First-principles data

* CNC(CH3)(O)NC* → CNC(CH3)NC* + O* on Rh(111): rev-vdW-DF2 d_TS(C-O), breaking bond 1.64 Å, magnitude of the TS imaginary frequency with the slab atoms held fixed 276 1/cm, net Bader charge of the adsorbate at the transition state -1.07 e, ΔE_ZPE‡ for the forward reaction -0.02 eV
* CCC(C)O* → CCCC* + O* on Ru(10-11): rev-vdW-DF2 d_TS(C-O), breaking bond 2.00 Å, magnitude of the TS imaginary frequency with the slab atoms held fixed 414 1/cm, net Bader charge of the adsorbate at the transition state -1.81 e, ΔE_ZPE‡ for the forward reaction -0.05 eV